{"formula": "NbN", "sg": "P-6m2", "case": "Al_N, chemical potentials bounded by the elemental phases or spontaneous vacancy formation, competing compounds not considered", "xc": "PBEsol on r2SCAN geometries", "remark": "not checked against measurements", "E_sol(Al), Nb-rich, μ_Al = E_bulk(Al) [eV]": 6.18, "E_sol(Al), N-rich, μ_Al = E_bulk(Al) [eV]": 8.84}
{"formula": "silicon (amorphous, hydrogenated, 10 at.% H, cell formula H12Si108)", "case": "one CO molecule, lowest-energy interstitial site of one cell, centre 2.5 Å from the nearest pristine host atom, shortest contact with the host O···H 2.53 Å", "xc": "r2SCAN+rVV10", "remark": "not checked against measurements; a learned potential made the glass; for the intact gas, which may also react with the glass", "gas insertion energy E_ins (w.r.t. the free gas, negative for binding) [eV]": -0.23, "vibrational zero-point contribution to the solution energy E_sol [eV]": 0.03}